Q: What does transition-state theory on HSE06-D3(BJ)//r2SCAN+rVV10 give for the reaction OH* + nPrCOOH → C4H7O2* + H2O (nPrCOOH = butanoic acid) on amorphous SiO2 with 4.1 OH per nm² (1.45 nm² cell, gas at 10 Pa) (remark: r2SCAN+rVV10 missed its lab check on sticking probabilities; one patch of a glass that a learned potential made; the slab has a lower form)?
A: The activation energy for reaction out of the adsorbed state from the Arrhenius equation at 250 °C is 1.06 eV, the base-10 logarithm of the unimolecular rate constant from the adsorbed state in s⁻¹ at 250 °C is 2.4, the lg(k_rev/s⁻¹), T = 250 °C is 7.3 and the log10 of the reaction probability at 250 °C is -4.1.

Q: What does transition-state theory on optB88-vdW//r2SCAN+rVV10 give for the reaction N-H* + Ta(NMe2)5 → N-Ta(NMe2)4* + HNMe2 (Ta(NMe2)5 = pentakis(dimethylamido)tantalum) on a-Si3N4 slab terminated by NH2 (4.3 nm⁻²) and NH (4.3 nm⁻²) (10 Pa gas pressure, 1.16 nm² cell) (remark: r2SCAN+rVV10 missed its lab check on sticking probabilities; its edge-sharing tetrahedra may be unusually reactive; one patch of a glass that a learned potential made; the slab has a lower form)?
A: The activation energy for reaction out of the adsorbed state from the Arrhenius equation at 250 °C is 0.57 eV, the base-10 logarithm of the unimolecular rate constant from the adsorbed state in s⁻¹ at 250 °C is 6.2, the lg(k_rev/s⁻¹), T = 250 °C is 7.7 and the log10 of the reaction probability at 250 °C is -1.7.